{"compound": "PdV4Se8", "space_group": "F-43m", "method": "HSE06", "computed band gap [eV]": 0.00}
{"compound": "SrAlAmO₄", "space_group": "I4mm", "method": "HSE06", "computed band gap [eV]": 3.04}
{"compound": "Sr₂BiZnO₅", "space_group": "Cmc2₁", "method": "r²SCAN", "computed band gap [eV]": 0.00}
{"compound": "C₁₆H₂₈MnN₁₀O₁₀", "space_group": "P1̄", "method": "HSE06", "computed band gap [eV]": 4.27}
{"compound": "C₁₂H₁₃N₂O₈V", "space_group": "P1̄", "method": "HSE06", "computed band gap [eV]": 4.40}
{"compound": "Ca₃MgPa₂N₆", "space_group": "C2/m", "method": "HSE06", "computed band gap [eV]": 2.30}
{"compound": "CrUS₄", "space_group": "P2/m", "method": "HSE06", "computed band gap [eV]": 1.62}
{"compound": "Bi₂Sn₃Te₆", "space_group": "R3̄m", "method": "HSE06", "computed band gap [eV]": 0.56}
{"compound": "ScCoPdIn", "space_group": "F4̄3m", "method": "r²SCAN", "computed band gap [eV]": 0.00}
{"compound": "Cs₂Ca₂BiAs", "space_group": "P4mm", "method": "HSE06", "computed band gap [eV]": 1.83}
{"compound": "MgTiNi₂Bi₂", "space_group": "I4̄2d", "method": "HSE06", "computed band gap [eV]": 0.45}
{"compound": "C₅H₆OS₂", "space_group": "Pna2₁", "method": "HSE06", "computed band gap [eV]": 3.97}
{"compound": "Na₃Pb₂USe₆", "space_group": "C2/m", "method": "HSE06", "computed band gap [eV]": 1.74}
{"compound": "Cs₂Zr(IO₃)₆", "space_group": "R3̄", "method": "HSE06", "computed band gap [eV]": 4.76}
{"compound": "VAtO5", "space_group": "Cc", "method": "HSE06", "computed band gap [eV]": 2.69}
{"compound": "CaNi₂RhB", "space_group": "P4/mmm", "method": "r²SCAN", "computed band gap [eV]": 0.00}